Computed values

Q: What does r2SCAN+rVV10 give for SiMe4 adsorbed on amorphous Al2O3 with 7.2 F per nm² (coverage 0.90 per nm², intact) (remark: one small patch, and a learned potential made the glass; the surface is metastable, as it has a lower form)?
A: The shortest C(adsorbate)-Al(surface) bond length is 2.61 Å and the largest change in Si-C bond length on adsorption is 0.027 Å.

Q: What does DFT-HSE06 give for Ti on Si's site next to interstitial H in β-Si3N4 (P63/m) (net spin 1 μB at charge -2 and 0 μB at charge -3, in a metastable form at charge -2) (remark: a lower electronic state was found; the pair isn't bound at some charges; such values missed their lab check)?
A: The relaxation energy in charge state -2, from the equilibrium geometry of charge state -3 is 1.39 eV, the Huang–Rhys factor for lattice relaxation after the charge-state change -3 → -2, evaluated in charge state -2 is 27, the effective phonon energy ħΩ in charge state -2, along the -2/-3 configuration coordinate is 46 meV, the relaxation energy in charge state -3, from the equilibrium geometry of charge state -2 is 1.17 eV, the Huang–Rhys factor for lattice relaxation after the charge-state change -2 → -3, evaluated in charge state -3 is 22 and the effective phonon energy ħΩ in charge state -3, along the -2/-3 configuration coordinate is 46 meV.

Task: estimate the HISS result for O_i defect in amorphous In-Ga-Zn oxide, cation ratio In:Ga:Zn = 4:1:1 (at a site where it rests at charge 0 as a peroxide ion, with O bonded to Ga at 1.94 Å, Zn at 2.11 Å, In at 2.47 Å, and O bonded to In at 2.25 Å, In at 2.29 Å, Fermi level at the conduction band minimum, against ½O2) (remark: a learned potential made the glass; not checked against measurements, and a related check on crystals missed; a single hole may be bound too weakly; one site in one model).
Answer: E^f (q = -1) -0.30 eV

Q: What does DD-PBE0 on r2SCAN geometries give for a single Be impurity in porous organosilicate glass (SiCOH) with methyl groups numbering two-thirds of the Si atoms (total charge 0, sample mean over the set of cells) (remark: not checked against measurements; the glass is a bond-switching model; a saddle is unconfirmed; a lower path may be missing)?
A: The migration barrier over 10 Å from the lowest-energy site is 3.03 eV.

Q: What does RPBE//r2SCAN+rVV10 give for the reaction Cl(g) → Cl(surface) on (100) surface of Si0.5Ge0.5, reconstructed p(2×2) with buckled dimers and initially bare, after adsorbing 1.6 Cl per square nanometre (1.23 nm² supercell) (remark: r2SCAN+rVV10 missed its lab check on metals; one random arrangement of the alloy)?
A: The integral reaction energy at this coverage, averaged from zero coverage is -3.40 eV.

Q: What does ωB97M-V//r2SCAN+rVV10 give for the ligand transfer F* + GaCl3 → Cl* + GaFCl2, which hands Cl to a top Li atom (originally bonded to 5 F) on LiF(100) (1.18 nm² supercell) (remark: not checked against measurements)?
A: The adsorption energy of the unreacted molecule (negative = exothermic) is -1.27 eV and the ΔE_rxn (separated reactants → separated products, lowest-energy surface configuration found) is 0.62 eV.

Q: What does r2SCAN+rVV10 give for an α-In2Se3-type monolayer of In2SSe2 (Se-In-S-In-Se from the bottom) (relaxed from a polar start, tetrahedral metal below and octahedral metal above) (remark: not checked against measurements)?
A: The In-S distance for In with 4 neighbors is 2.39 Å, the In-Se distance for In with 4 neighbors is 2.63 Å, the In-Se distance for In with 6 neighbors is 2.66 Å and the In-S distance for In with 6 neighbors is 2.80 Å.

Task: estimate the LAK on r2SCAN geometries result for an O atom (bonded to 2 Ga and 1 Zn; to 3 Ga and 1 Zn without the defect; 3.59 Å from the defect) at an O vacancy (charge +2; the missing O was bonded to 2 Ga and 1 Zn; nearest metals Zn at 1.7 Å, Ga at 2.2 Å, Ga at 2.6 Å, Ga at 3.1 Å and Zn at 3.1 Å) in amorphous ternary oxide containing gallium and zinc in a mole ratio of 2 to 1 (remark: such values missed their lab check; a learned potential made the glass; includes a lasting rearrangement of the glass).
Answer: ¹⁷O NMR quadrupolar coupling parameter C_Q 4.92 MHz

Q: What does ωB97M-V//r2SCAN+rVV10 with a CCSD(T) cluster correction give for the reaction O-SbI2* + H2O → O-SbI(OH)* + HI (co-reactant's ligand exchange; following O-H* + SbI3 → O-SbI2* + HI; the grafted Sb is bonded to one O of the surface) on α-cristobalite SiO2(101) with 4.9 single silanols per nm² (1.63 nm² cell) (remark: r2SCAN+rVV10 missed its lab check on barriers; a lower path may exist)?
A: The activation barrier from the adsorbed state is 1.30 eV, the saddle-point energy relative to the separated reactants is 0.63 eV, the reverse barrier height with respect to the products in their adsorbed state is 0.26 eV and the energetic span δE, max(Ej − Ei) with state j after state i, desorption included is 1.30 eV.

Task: estimate the RPBE result for N at the coincidence interface of Rh(111) with N-terminated WC-type TaN(0001) (one solute per 1.00 nm² of interface, lattice-matched at 16:13 surface cells with a 13.9° twist, mismatch strain of 1.5% and 1.5% taken up by TaN) (remark: the same calculation in r2SCAN missed its lab check; an idealized interface, with no sites tried inside the TaN; the fracture surfaces are metastable).
Answer: Rice-Wang change in work of separation per solute atom, solute on the Rh fracture surface (negative if embrittling) -1.46 eV

Q: What does DFT-r2SCAN give for Li in an interstitial position (Li(i)) in hexagonal niobium disilicide (P6222)?
A: The q_Bader(Li) is 0.75 e, the Li site moment, m(Li) is 0 μ_B, the relaxation volume is 9.7 Å^3, the shortest Li-Si interatomic distance is 2.09 Å and the shortest Li-Nb interatomic distance is 2.63 Å.

Q: What does PBEsol + Kubo-Greenwood give for argon atoms randomly occupying scandium lattice sites in cubic scandium trialuminide (Pm-3m) (concentration 12% on the scandium sublattice, 2.9 per 100 sites overall, frozen ions, orientationally averaged)?
A: The residual (zero-temperature) resistivity is 25.5 μΩ-cm and the concentration-normalised residual resistivity of the defects is 8.8 μΩ cm per % of sites.

Q: What does transition-state theory on r2SCAN+rVV10 with PBEsol's prefactor give for a single In adatom on the Pd(100) surface (remark: this method missed its lab check on barriers; the slab's magnetism may be an artefact; the prefactor is assumed, and may be tenfold off)?
A: The Γex per path for adatom exchange with a surface atom at 25 °C is 0.0012 s⁻¹, the Γex per path for adatom exchange with a surface atom at 100 °C is 1.5 s⁻¹, the Γex per path for adatom exchange with a surface atom at 250 °C is 5400 s⁻¹ and the Γex per path for adatom exchange with a surface atom at 400 °C is 500000 s⁻¹.

Q: What does RPBE//rev-vdW-DF2 give for the surface reaction CH3CHCHC(CH3)O* → CH3CCHC(CH3)O* + H* over θ-CuAl2(101) (Al/Cu termination)?
A: The forward barrier Ea,fwd, referenced to the adsorbed reactant is 1.20 eV and the ETS relative to the gas-phase reactant is 0.65 eV.

Q: What does r2SCAN+rVV10 give for the band of the skeletal bend at Si bonded to three C and three Ru (mixed with the symmetric Ru-Si stretch of Si bonded to three C and three Ru; Ru-C stretch of CH3 bonded to Ru and Si; one mode per cell) at the reacting site after the step SiHMe3 → SiMe3* + H* on adsorbate-free Ru(0001) (1.0 nm² surface cell) (remark: such values missed their lab check in r2SCAN+rVV10; the product may have lower forms)?
A: The harmonic vibrational frequency is 336 cm^-1 and the harmonic freq. (deuterated, H → D) is 296 cm^-1.

Task: estimate the rev-vdW-DF2//r2SCAN+rVV10 result for the etch step SF6(g) → F (on 2 Au) + SF5 (on 2 Au), where the SF5 is held only through its F, with no bond from its S to the surface (SF6 breaking its S-F bond) on clean (111) surface of gold (1.16 nm² supercell) (remark: not checked against measurements; a higher saddle may lie on the way; the saddle covers only a later part of the step; the saddle covers only part of the step; the saddle may be that of another motion).
Answer: reverse activation energy 0.10 eV

Task: estimate the LAK ΔSCF on r2SCAN geometries result for a Zn atom (neighbours O at 1.94, 2.00 and 2.02 Å; H at 1.61 Å; nearest metal In at 2.85 Å; 1.61 Å from the defect) at an O vacancy with one H 4.0 Å away (charge -1; as H on metal; the missing O was bonded to 4 Zn; the metals nearest to the vacant site are In at 1.9 Å, Zn at 2.0 Å, Zn at 2.0 Å, Zn at 2.0 Å and In at 3.2 Å) in amorphous ternary oxide containing indium and zinc in a mole ratio of 1 to 5 (remark: not checked against measurements; a learned potential made the glass; it may ionize in a larger cell; metals trap two of the electrons, and in HSE06 such forms are almost never as stable as charge +1; without the cell's charged background, about 0.2 eV higher per unit of positive charge).
Answer: Zn 2p BE shift vs. mean Zn BE of the defect-free film -0.11 eV

Task: estimate the PBEsol on r2SCAN geometries result for an added Al atom in a-GeSe (total charge +1, sample mean over the set of cells) (remark: not checked against measurements; a learned potential made the glass; a lower path may be missing).
Answer: migration barrier over 10 Å from the lowest-energy site 1.53 eV

Q: What does DFT-HSE06 give for a substitutional Mg impurity at the Al site next to a substitutional Zn impurity at the Al site (MgAl–ZnAl) in wurtzite aluminum nitride (charge -1, spin 1/2, about Cs symmetry, nucleus: Mg with 4 N at 2.00 to 2.07 Å, part of the defect, 2.05 Å from the atom with the most spin)?
A: The ²⁵Mg nuclear quadrupole coupling constant is 7.57 MHz, the η is 0.80, the Voronoi spin population of the atom is 0.007 electrons, the atomic s spin population ρs (PAW sphere) is -0.002 electrons, the local p-channel spin population (PAW-sphere projection) is 0.002 electrons and the integrated d spin density inside the atomic PAW sphere is 0.003 electrons.

Task: estimate the r2SCAN-D4//ωB97X-D3(BJ) result for an intermediate of the gas-phase ligand exchange Rh(C2H4)2(acac) + AlCl3 → Rh(C2H4)2Cl + Al(acac)Cl2 (singlet, with both the old and the new bonds; acac: acetylacetonate) (remark: not checked against measurements).
Answer: enthalpy change from the free reactants at 298 K -136.6 kJ/mol

Task: estimate the rev-vdW-DF2 result for Sb_3 cluster on the clean MgO(100) surface (lowest-energy geometry found, no chemical reaction with the support) (remark: the same calculation in r2SCAN+rVV10 missed its lab check; the flat form isn't level).
Answer: energy gain per atom on clustering of isolated adatoms (positive if clustering is favourable) 1.53 eV, adatom detachment energy (one atom, final state an isolated adatom) 2.13 eV and binding energy per atom relative to free atoms (positive = bound) 2.23 eV

Task: estimate the G0W0@ωB97X-D3(BJ)//ωB97X-D3(BJ) result for gaseous C2H5 (name: ethyl radical) (remark: not checked against measurements).
Answer: binding energy of the occupied level numbered 1 from the HOMO, degenerate sets counted once 8.6 eV, binding energy of the occupied level numbered 2 from the HOMO, degenerate sets counted once 13.2 eV, binding energy of the occupied level numbered 3 from the HOMO, degenerate sets counted once 13.8 eV, binding energy of the occupied level numbered 4 from the HOMO, degenerate sets counted once 14.1 eV, binding energy of the occupied level numbered 5 from the HOMO, degenerate sets counted once 14.3 eV and binding energy of the occupied level numbered 6 from the HOMO, degenerate sets counted once 14.9 eV

Q: What does scalar-relativistic r2SCAN give for the Hf + Hg system (two neutral atoms in free space) (most stable electronic state found, E = 0 for the dissociated atoms) (remark: not checked against measurements)?
A: The interaction energy at a separation of 0.45 Å is 7617.3 eV, the interaction energy at a separation of 0.5 Å is 5353.6 eV, the interaction energy at a separation of 0.6 Å is 2719.2 eV, the interaction energy at a separation of 0.7 Å is 1495.7 eV, the interaction energy at a separation of 0.8 Å is 860.4 eV and the interaction energy at a separation of 0.9 Å is 511.7 eV.

Q: What does r2SCAN+rVV10 give for hexagonal La2O3(0001), originally bare, with an adsorbed HCl density of 7.5 nm⁻² (1.20 nm² supercell) (remark: a rebuilt layer, which a real surface needn't reach)?
A: The average Bader charge before modification on lifted surface O bonded to 1 added H is -1.38 e, the average Bader charge after modification on lifted surface O bonded to 1 added H is -1.33 e, the avg. O–La backbond length, pre-modification (only bonds left intact, raised surface O with 1 added H attached) is 2.347 Å and the mean intact O–La back-bond length after modification for a raised surface O atom bound to 1 added H is 2.522 Å.